Relaxed structures from a DFT study of Mn at the (11-24)[1-100] symmetric tilt grain boundary in hcp Ru

They can include metastable forms and reference structures, such as a clean host or a free molecule. Learned potentials proposed many of the starting structures, and made any amorphous part.

A slab (MnRu119, net moment 4.3 μB), relaxed in r2SCAN with the first 20 atoms held:
120
Lattice="4.6836 -6.8859 0 4.6836 6.8859 0 0 0 37.31" pbc="T T F"
Ru 4.282 -0.715 16.455
Ru 2.748 2.728 16.455
Ru 7.431 2.728 16.455
Ru 4.282 6.171 16.455
Ru 5.079 -5.176 17.073
Ru 1.951 -1.733 17.073
Ru 6.635 -1.733 17.073
Ru 5.079 1.71 17.073
Ru 4.288 -2.728 18.237
Ru 2.741 0.715 18.237
Ru 7.425 0.715 18.237
Ru 4.289 4.158 18.237
Ru 5.077 -5.18 19.399
Ru 1.953 -1.737 19.399
Ru 6.638 -1.737 19.399
Ru 5.076 1.706 19.399
Ru 4.279 -0.718 20.015
Ru 2.751 2.725 20.015
Ru 7.434 2.725 20.015
Ru 4.279 6.168 20.015
Mn 6.576 -0.7 5.567
Ru 4.288 -1.726 6.486
Ru 2.743 1.716 6.483
Ru 7.424 1.726 6.467
Ru 4.297 5.188 6.471
Ru 6.65 -2.769 7.239
Ru 5.052 0.698 7.236
Ru 5.062 -6.202 7.26
Ru 1.965 -2.77 7.254
Ru 4.331 -3.8 7.988
Ru 2.715 -0.37 7.98
Ru 7.421 -0.36 8.034
Ru 4.313 3.088 7.978
Ru 5.088 -1.437 8.847
Ru 6.629 2 8.849
Ru 1.949 2.002 8.859
Ru 5.089 5.452 8.863
Ru 4.304 -5.943 9.708
Ru 2.74 -2.516 9.691
Ru 7.416 -2.502 9.705
Ru 4.288 0.935 9.715
Ru 5.076 -3.572 10.538
Ru 1.959 -0.134 10.538
Ru 5.072 3.309 10.53
Ru 6.635 -0.133 10.553
Ru 4.298 -1.19 11.357
Ru 2.735 2.253 11.367
Ru 7.417 2.251 11.364
Ru 4.297 5.696 11.364
Ru 5.089 -5.691 12.216
Ru 1.944 -2.25 12.209
Ru 6.628 -2.248 12.216
Ru 5.087 1.199 12.217
Ru 4.303 -3.31 13.05
Ru 2.728 0.131 13.051
Ru 7.413 0.134 13.057
Ru 4.303 3.577 13.053
Ru 5.075 -0.922 13.898
Ru 1.955 2.52 13.898
Ru 6.638 2.521 13.897
Ru 5.076 5.963 13.896
Ru 4.26 -5.427 14.677
Ru 2.772 -1.986 14.676
Ru 7.454 -1.985 14.677
Ru 4.259 1.457 14.677
Ru 5.048 -3.056 15.611
Ru 1.982 0.386 15.612
Ru 6.666 0.386 15.611
Ru 5.048 3.829 15.611
Ru 5.047 -3.056 20.857
Ru 1.984 0.386 20.859
Ru 6.667 0.388 20.855
Ru 5.046 3.831 20.857
Ru 4.258 -5.436 21.797
Ru 2.773 -1.99 21.793
Ru 7.455 -1.992 21.797
Ru 4.262 1.451 21.798
Ru 5.076 -0.931 22.579
Ru 1.956 2.513 22.578
Ru 6.639 2.515 22.576
Ru 5.076 5.956 22.573
Ru 4.303 -3.315 23.422
Ru 2.728 0.13 23.426
Ru 7.408 0.128 23.428
Ru 4.304 3.57 23.424
Ru 5.084 -5.681 24.245
Ru 1.947 -2.243 24.245
Ru 6.628 -2.236 24.247
Ru 5.086 1.196 24.252
Ru 4.299 -1.199 25.114
Ru 7.422 2.249 25.107
Ru 2.734 2.251 25.113
Ru 4.293 5.691 25.105
Ru 5.078 -3.587 25.938
Ru 1.954 -0.126 25.932
Ru 5.081 3.305 25.926
Ru 6.639 -0.131 25.95
Ru 4.292 -5.962 26.771
Ru 2.724 -2.501 26.767
Ru 7.418 -2.505 26.778
Ru 4.305 0.927 26.769
Ru 5.086 -1.442 27.614
Ru 1.952 2.022 27.622
Ru 6.634 1.993 27.606
Ru 5.087 5.437 27.588
Ru 4.277 -3.846 28.431
Ru 2.742 -0.37 28.443
Ru 4.29 3.049 28.434
Ru 7.391 -0.369 28.515
Ru 5.05 -6.192 29.304
Ru 1.962 -2.729 29.321
Ru 6.663 -2.746 29.3
Ru 5.085 0.69 29.275
Ru 4.273 -1.759 30.032
Ru 7.383 1.796 30.035
Ru 4.351 5.174 29.979
Ru 2.739 1.762 30.082
Ru 5.102 -4.108 30.783
Ru 1.962 -0.637 30.809
Ru 5.079 2.754 30.789

A slab (MnRu119, net moment 8.9 μB), relaxed in r2SCAN with the first 20 atoms held:
120
Lattice="4.6836 -6.8859 0 4.6836 6.8859 0 0 0 37.31" pbc="T T F"
Ru 4.282 -0.715 16.455
Ru 2.748 2.728 16.455
Ru 7.431 2.728 16.455
Ru 4.282 6.171 16.455
Ru 5.079 -5.176 17.073
Ru 1.951 -1.733 17.073
Ru 6.635 -1.733 17.073
Ru 5.079 1.71 17.073
Ru 4.288 -2.728 18.237
Ru 2.741 0.715 18.237
Ru 7.425 0.715 18.237
Ru 4.289 4.158 18.237
Ru 5.077 -5.18 19.399
Ru 1.953 -1.737 19.399
Ru 6.638 -1.737 19.399
Ru 5.076 1.706 19.399
Ru 4.279 -0.718 20.015
Ru 2.751 2.725 20.015
Ru 7.434 2.725 20.015
Ru 4.279 6.168 20.015
Ru 4.292 -1.699 6.49
Ru 7.369 1.635 6.525
Ru 2.748 1.67 6.514
Ru 4.273 5.22 6.503
Ru 5.045 -6.191 7.223
Ru 5.093 0.713 7.218
Ru 1.957 -2.792 7.262
Ru 6.664 -2.791 7.251
Ru 4.301 -3.814 7.979
Ru 2.709 -0.382 7.989
Mn 7.417 -0.413 8.027
Ru 4.313 3.086 7.983
Ru 5.084 -1.451 8.845
Ru 1.941 1.995 8.863
Ru 6.636 2.01 8.898
Ru 5.1 5.44 8.867
Ru 4.298 -5.941 9.707
Ru 2.736 -2.504 9.695
Ru 7.421 -2.511 9.696
Ru 4.301 0.929 9.697
Ru 5.071 -3.566 10.536
Ru 1.96 -0.133 10.541
Ru 5.068 3.316 10.536
Ru 6.638 -0.124 10.557
Ru 4.296 -1.19 11.357
Ru 2.733 2.25 11.361
Ru 7.422 2.241 11.367
Ru 4.293 5.7 11.363
Ru 5.089 -5.69 12.218
Ru 1.945 -2.25 12.215
Ru 6.628 -2.248 12.214
Ru 5.081 1.199 12.22
Ru 4.302 -3.313 13.048
Ru 4.303 3.57 13.045
Ru 2.729 0.131 13.054
Ru 7.411 0.129 13.056
Ru 5.074 -0.922 13.898
Ru 1.956 2.518 13.897
Ru 6.639 2.517 13.896
Ru 5.075 5.96 13.897
Ru 4.26 -5.432 14.673
Ru 2.771 -1.992 14.674
Ru 7.455 -1.989 14.676
Ru 4.257 1.458 14.678
Ru 5.049 -3.055 15.613
Ru 1.983 0.388 15.615
Ru 6.666 0.385 15.612
Ru 5.047 3.832 15.614
Ru 5.046 -3.054 20.855
Ru 1.984 0.389 20.855
Ru 6.667 0.389 20.855
Ru 5.046 3.832 20.855
Ru 4.259 -5.436 21.796
Ru 2.771 -1.994 21.796
Ru 7.455 -1.994 21.796
Ru 4.259 1.449 21.796
Ru 5.075 -0.932 22.577
Ru 1.956 2.512 22.578
Ru 6.64 2.512 22.577
Ru 5.075 5.954 22.577
Ru 4.304 -3.317 23.427
Ru 2.726 0.127 23.427
Ru 7.41 0.126 23.426
Ru 4.304 3.569 23.427
Ru 5.084 -5.683 24.243
Ru 1.946 -2.24 24.243
Ru 6.63 -2.24 24.243
Ru 5.084 1.203 24.243
Ru 4.295 -1.197 25.111
Ru 2.736 2.245 25.111
Ru 7.42 2.245 25.111
Ru 4.295 5.688 25.111
Ru 5.078 -3.579 25.938
Ru 1.952 -0.136 25.939
Ru 6.636 -0.136 25.939
Ru 5.077 3.307 25.938
Ru 4.3 -5.955 26.77
Ru 2.729 -2.512 26.77
Ru 7.413 -2.512 26.77
Ru 4.3 0.931 26.77
Ru 5.08 -1.441 27.604
Ru 1.95 2.002 27.603
Ru 6.634 2.002 27.603
Ru 5.08 5.444 27.604
Ru 4.288 -3.831 28.452
Ru 2.743 -0.389 28.452
Ru 7.426 -0.389 28.452
Ru 4.288 3.055 28.452
Ru 5.058 -6.191 29.32
Ru 1.971 -2.748 29.32
Ru 6.654 -2.748 29.32
Ru 5.058 0.695 29.32
Ru 4.313 -1.701 30.048
Ru 2.717 1.742 30.047
Ru 7.4 1.742 30.047
Ru 4.313 5.185 30.048
Ru 5.083 -4.108 30.817
Ru 1.948 -0.663 30.817
Ru 6.632 -0.663 30.817
Ru 5.083 2.778 30.817
